Q: What does r2SCAN give for Ir$_4$ScY$_3$ (P4/mmm)?
A: The average Y Bader charge is 1.68 e, the average Sc Bader charge is 1.65 e and the average Ir Bader charge is -1.67 e.

Task: estimate the r2SCAN result for L10 PdPt (P4/mmm).
Answer: average Pd Bader charge 0.14 e and average Pt Bader charge -0.14 e

Task: estimate the r2SCAN result for Sn$_6$Ta$_6$Zr (P6/mmm).
Answer: average Zr Bader charge 1.41 e, average Ta Bader charge 0.45 e and average Sn Bader charge -0.68 e

Q: What does r2SCAN give for Ca$_2$GeS$_4$ (P2$_1$)?
A: The average Ca Bader charge is 1.56 e, the average Ge Bader charge is 1.41 e and the average S Bader charge is -1.13 e.

Task: estimate the r2SCAN result for TaTlCs$_2$O$_4$ (Imm2).
Answer: average Cs Bader charge 0.85 e, average Tl Bader charge 0.70 e, average Ta Bader charge 2.72 e and average O Bader charge -1.28 e

Q: What does r2SCAN give for TiRhMnSe$_4$ (Cm)?
A: The average Mn Bader charge is 1.14 e, the average Rh Bader charge is 0.24 e, the average Ti Bader charge is 1.64 e and the average Se Bader charge is -0.75 e.

Task: estimate the r2SCAN result for RbSr$_2$AtO$_6$ (R$\bar{3}$).
Answer: average Rb Bader charge 0.85 e, average Sr Bader charge 1.65 e, average At Bader charge 3.31 e and average O Bader charge -1.24 e

Task: estimate the r2SCAN result for Mn$_6$NbTi$_5$ (Immm).
Answer: average Ti Bader charge 1.14 e, average Nb Bader charge 0.46 e and average Mn Bader charge -1.03 e

Q: What does r2SCAN give for Zn$_{17}$Ho$_2$ (P6$_3$/mmc)?
A: The average Ho Bader charge is 1.53 e and the average Zn Bader charge is -0.18 e.

Task: estimate the r2SCAN result for Zr5Zn2 (C2/c).
Answer: average Zr Bader charge 0.51 e and average Zn Bader charge -1.27 e

Q: What does r2SCAN give for TaSrO$_2$N (Pmn2$_1$)?
A: The average Sr Bader charge is 1.60 e, the average Ta Bader charge is 2.82 e, the average O Bader charge is -1.38 e and the average N Bader charge is -1.66 e.

Task: estimate the r2SCAN result for HfPd2Au (P4/mmm).
Answer: average Hf Bader charge 1.84 e, average Pd Bader charge -0.68 e and average Au Bader charge -0.48 e